OH-terminated m-ZrO2(001) (7.5 bridging OH nm⁻²), N atom (in C9H24N3Zr; bonded to 2 C and Zr; one of 2 alike) of the adsorbed product of the step O-H* + Zr(NEtMe)4 → O-Zr(NEtMe)3* + HNEtMe, 0.93 nm⁻² coverage / r2SCAN+rVV10 (remark: the product may have lower forms) / bond distance R(N–C): 1.45 Å / bond distance R(N–Zr): 2.09 Å / height relative to the topmost heavy atom of the surface before adsorption: 2.5 Å
amorphous HfO2 with 6.7 F per nm², N atom (bonded to 2 C and Hf, and to Hf of the surface; one of 2 alike) of intact adsorbed Hf(NMe2)4, coverage 0.84 per nm² / r2SCAN+rVV10 (remark: one small patch, and a learned potential made the glass; the surface is metastable, as it has a lower form) / bond distance R(N–C): 1.48 Å / bond distance R(N–Hf): 2.18 Å / adsorbate–substrate bond distance d(N–Hf): 2.38 Å / height relative to the topmost heavy atom of the surface before adsorption: -0.3 Å